First-principles data

When sodium selenate in I-42m (lattice fixed to that of Na2TeO4) is calculated with r²SCAN, the mean distance to the nearest neighbour is 1.863 Å and the mean distance from the Se site to its 4 nearest neighbours is 1.652 Å. We ran HSE on ordered Mg0.5Hg0.5S0.75Se0.25 in R3m (-3% (11-20) biaxial strain, out-of-plane dimension fixed) and found that its mean distance to the nearest neighbour is 2.454 Å, its shortest distance from Mg to its first shell of neighbours is 2.405 Å and its longest distance from Mg to its first shell of neighbours is 2.525 Å. When Ga2InZr in I-4m2 (lattice fixed to that of ZrInAl2) is calculated with r²SCAN, the mean distance to the nearest neighbour is 2.852 Å and the mean distance from the Ga site to its 12 nearest neighbours is 3.007 Å. We ran r²SCAN on GeSi3 in Pmmn (+3% biaxial strain in the (001) plane, other dimensions held) and found that its mean distance to the nearest neighbour is 2.407 Å, its shortest distance from Ge to its first shell of neighbours is 2.442 Å and its longest distance from Ge to its first shell of neighbours is 2.455 Å. We ran HSE on B2Al4P5As in P3m1 (+1.5% (0001) biaxial strain, out-of-plane dimension fixed) and found that its mean distance to the nearest neighbour is 2.214 Å, its shortest distance from P to its first shell of neighbours is 1.975 Å and its longest distance from P to its first shell of neighbours is 2.383 Å. We ran r²SCAN on rock-salt barium oxide (+2.4% (001) biaxial strain, out-of-plane dimension fixed) and found that its mean distance to the nearest neighbour is 2.772 Å, its shortest distance from O to its first shell of neighbours is 2.772 Å and its longest distance from O to its first shell of neighbours is 2.839 Å. We ran r²SCAN on Cu4Pd in I4/m (uniaxial [001] strain of +2.25%, laterally clamped) and found that its mean distance to the nearest neighbour is 2.532 Å, its shortest distance from Pd to its first shell of neighbours is 2.598 Å and its longest distance from Pd to its first shell of neighbours is 2.623 Å. We ran r²SCAN on BaSr2Ga3Sn3H3 in R3 (on the lattice of BaSr2In3Sn3H3) and found that its mean distance to the nearest neighbour is 2.249 Å and its mean distance from the Ga site to its first shell of neighbours is 1.723 Å. When OsPSb in Pmn2_1 (lattice fixed to that of OsAsSb) is calculated with r²SCAN, the mean distance to the nearest neighbour is 2.487 Å and the mean distance from the P site to its 4 nearest neighbours is 2.477 Å. We ran r²SCAN on CdPb2Zn2Se5 in R3m (on the lattice of CdHg2Zn2Se5) and found that its mean distance to the nearest neighbour is 2.518 Å and its mean distance from the Pb site to its 4 nearest neighbours is 2.814 Å. When Al4NP2As in Pm (lattice fixed to that of Ga4NP2As) is calculated with r²SCAN, the mean distance to the nearest neighbour is 2.164 Å and the mean distance from the Al site to its first shell of neighbours is 2.243 Å. When stannite-type InZn2CuS4 (uniaxial [110] strain of +2.4%, laterally clamped) is calculated with HSE, the mean distance to the nearest neighbour is 2.377 Å, the shortest distance from In to its first shell of neighbours is 2.478 Å and the longest distance from In to its first shell of neighbours is 2.486 Å. We ran r²SCAN on Ru2V in Immm (+1.6% (100) biaxial strain, out-of-plane dimension fixed) and found that its mean distance to the nearest neighbour is 2.675 Å, its shortest distance from Ru to its first shell of neighbours is 2.675 Å and its longest distance from Ru to its first shell of neighbours is 2.775 Å. When Mn2Zr in I4/mmm (lattice fixed to that of VMn2) is calculated with r²SCAN, the mean distance to the nearest neighbour is 2.385 Å and the mean distance from the Zr site to its 8 nearest neighbours is 2.515 Å. We ran r²SCAN on GaBa2O3Cl in P4/nmm (lattice fixed to that of Ba2ScO3Cl) and found that its mean distance to the nearest neighbour is 2.359 Å and its mean distance from the Ga site to its 5 nearest neighbours is 2.071 Å. We ran r²SCAN on ZrNbVW in F-43m (on the lattice of TiNbVW) and found that its mean distance to the nearest neighbour is 2.743 Å and its mean distance from the Zr site to its 8 nearest neighbours is 2.743 Å. We ran HSE on Ba2RuAlO6 in Fm-3m (+4.5% shear strain between [110] and [001]) (remark: not the ground state) and found that its mean distance to the nearest neighbour is 2.121 Å, its shortest distance from Ba to its first shell of neighbours is 2.737 Å and its longest distance from Ba to its first shell of neighbours is 2.825 Å. We ran GGA-PBEsol on Al2Pt5Sc in I4/mmm (lattice fixed to that of YPt5Al2) and found that its mean distance to the nearest neighbour is 2.675 Å and its mean distance from the Sc site to its 12 nearest neighbours is 2.901 Å. We ran r²SCAN on TiIrAs in F-43m (on the lattice of TiCoAs) and found that its mean distance to the nearest neighbour is 2.411 Å and its mean distance from the Ir site to its 8 nearest neighbours is 2.411 Å. When B5P3Sb2 in R3m (+3% (0001) biaxial strain, out-of-plane dimension fixed) is calculated with r²SCAN, the mean distance to the nearest neighbour is 2.049 Å, the shortest distance from Sb to its first shell of neighbours is 2.196 Å and the longest distance from Sb to its first shell of neighbours is 2.305 Å. When ZrInNaSe3 in P2_1/m (lattice fixed to that of AgInZrSe3) is calculated with r²SCAN, the mean distance to the nearest neighbour is 2.700 Å and the mean distance from the Na site to its 8 nearest neighbours is 2.929 Å. When magnesium sulfide in P4_2/mnm (lattice fixed to that of MgSe) is calculated with HSE, the mean distance to the nearest neighbour is 2.569 Å and the mean distance from the S site to its 4 nearest neighbours is 2.571 Å. When AgAl2Se3I in Cm (on the lattice of AgAl2S3I) is calculated with r²SCAN, the mean distance to the nearest neighbour is 2.396 Å and the mean distance from the Se site to its first shell of neighbours is 2.431 Å. When CuLaSi in P6_3/mmc (lattice fixed to that of LaZnSi) is calculated with GGA-PBEsol, the mean distance to the nearest neighbour is 2.685 Å and the mean distance from the Cu site to its 3 nearest neighbours is 2.409 Å. We ran r²SCAN on MnP-type platinum silicide (uniaxial [001] strain of +2%, laterally clamped) and found that its mean distance to the nearest neighbour is 2.421 Å, its shortest distance from Si to its first shell of neighbours is 2.421 Å and its longest distance from Si to its first shell of neighbours is 2.878 Å. We ran r²SCAN on AgAuNi2 in Fm-3m (lattice fixed to that of Ni2AuSn) and found that its mean distance to the nearest neighbour is 2.656 Å and its mean distance from the Ag site to its 8 nearest neighbours is 2.656 Å. When Co2ZrAs2 in I4/mmm (lattice fixed to that of ZrCo2P2) is calculated with r²SCAN, the mean distance to the nearest neighbour is 2.319 Å and the mean distance from the As site to its 5 nearest neighbours is 2.208 Å. When RbSe in Immm (on the lattice of KSe) is calculated with r²SCAN, the mean distance to the nearest neighbour is 2.855 Å and the mean distance from the Rb site to its 11 nearest neighbours is 3.700 Å. We ran r²SCAN on MoZrTaP3 in R3 (lattice fixed to that of TaNbMoP3) and found that its mean distance to the nearest neighbour is 2.488 Å and its mean distance from the Zr site to its 6 nearest neighbours is 2.533 Å. We ran r²SCAN on YZn2Si in Amm2 (on the lattice of YZn2Ga) and found that its mean distance to the nearest neighbour is 2.617 Å and its mean distance from the Si site to its 5 nearest neighbours is 2.634 Å. We ran GGA-PBEsol on AlCa in Cmcm (lattice fixed to that of SrAl) and found that its mean distance to the nearest neighbour is 3.028 Å and its mean distance from the Ca site to its 7 nearest neighbours is 3.442 Å. When K2NiF4-type ZrBa2O4 (uniaxial [100] strain of +2%, laterally clamped) is calculated with r²SCAN, the mean distance to the nearest neighbour is 2.265 Å and the longest distance from Ba to its first shell of neighbours is 3.000 Å.